Calculations on niobium-site nickel in Ba₂LaNbO₆ (space group C2/m, no. 12) (1 out of 4) with GGA-PBEsol yield a total spin magnetic moment of the cell of 1 μ_B and a largest local spin magnetic moment μ_spin of 0.225 μ_B.
Calculations on oxygen-site phosphorus (site 2 of 3) in KInGe₂O₆ (space group C2/c, no. 15) (1 out of 24) with Hartree-Fock yield a total spin magnetic moment of the cell of 1 μ_B and a largest local spin magnetic moment μ_spin of 0.497 μ_B.
With GGA-PBEsol, we obtain for a neutral Pd vacancy in Cs2PdHgBr6 (space group I4/mmm) (40-atom cell) a total spin magnetic moment of the cell of 1.994 μ_B and a largest local spin magnetic moment μ_spin of 0.430 μ_B.
Calculations on a neutral vacant potassium site in KNaS (space group P4/nmm, no. 129) (24-atom supercell) with HSE06 hybrid DFT yield a total spin magnetic moment of the cell of 1 μ_B.
Calculations on copper-site iron in stannite Cu₂ZnSiTe₄ (space group I4̄2m, no. 121) (1 out of 8) with r2SCAN meta-GGA yield a total spin magnetic moment of the cell of 3 μ_B and a largest local spin magnetic moment μ_spin of 2.836 μ_B.
With r²SCAN+rVV10, we obtain for As substituting for Ag in AgNCO (space group P21/m) (1 in 8) a total spin magnetic moment of the cell of 2 μ_B and a largest local spin magnetic moment μ_spin of 0.608 μ_B.
With r²SCAN+rVV10, we obtain for sulfur-site iodine (site 1 of 4) in 8H-ZnS (1 out of 32) (remark: doubtful: the moment doesn't fit the electron count, so bands are partly filled on this k-mesh) a total spin magnetic moment of the cell of 0.778 μ_B and a largest local spin magnetic moment μ_spin of 0.050 μ_B.
With rSCAN, we obtain for tungsten-site iridium in scheelite SrWO₄ (space group I4₁/a, no. 88) (1 out of 4) a total spin magnetic moment of the cell of 1 μ_B and a largest local spin magnetic moment μ_spin of 0.449 μ_B.
Calculations on phosphorus-site silicon in LaCrP₂O₈ (space group P3̄, no. 147) (1 out of 6) with r²SCAN+rVV10 yield a total spin magnetic moment of the cell of 8 μ_B and a largest local spin magnetic moment μ_spin of 2.282 μ_B.
Calculations on a neutral vacant arsenic site in CaSnAs₂O₈ (space group C2/m, no. 12) (48-atom supercell) with r²SCAN+rVV10 yield a total spin magnetic moment of the cell of 1 μ_B and a largest local spin magnetic moment μ_spin of 0.376 μ_B.
With PBEsol+U, we obtain for bromine-site chlorine in CsScMnBr₆ (space group P312, no. 149) (5.56% Cl doping) a total spin magnetic moment of the cell of 15 μ_B and a largest local spin magnetic moment μ_spin of 4.608 μ_B.
Calculations on a neutral vacant silicon site in CaSiF₆ (space group Fm3̄m, no. 225) (32-atom supercell) with r²SCAN+SOC yield a total spin magnetic moment of the cell of 3.999 μ_B, a largest local spin magnetic moment μ_spin of 0.611 μ_B and a maximum absolute site-resolved orbital moment m_orb of 0.031 μ_B.